Simulation summary

Formula; Theory; Remark; c_v (harmonic, 500 K) [kJ/(kg K)]; c_v (harmonic, 600 K) [kJ/(kg K)]
amorphous Si50B35P15 oxide; r2SCAN+rVV10; a learned potential made the glass; 1.03; 1.11